We ran r²SCAN on BiMgAg in C2/m, no. 12 and found that its V/N is 25.0 Å3/atom. When Sn$_2$ZnCdSb$_4$ in I-4, no. 82 (at 4.5 gigapascals) is calculated with r²SCAN0, the V/N is 30.2 Å3/atom.